rev-vdW-DF2 predicts that the band of the antisymmetric C-H stretch of CH3 bonded to N (the lower in wavenumber of 2 such; one mode per cell) at the reacting site after the step N-H* + Hf(NEtMe)4 → N-Hf(NEtMe)3* + HNEtMe on saturated AlN(10-10) with one Al–NH2 bond per topmost Al and one N–H bond per topmost N (computational cell 0.9 nm² in area) (remark: the product may have lower forms) has a harmonic frequency ω of 2870 cm-1.